compound  system  functional  remark  maximum Nb-Cl bond length within the adsorbate [Å]
NbCl5 on Si-terminated NbSi2(10-12) with 7.8 Cl atoms per nm² preadsorbed  1.53 nm² cell  rev-vdW-DF2  the surface itself rearranges; the layer has a lower arrangement that the search missed  2.33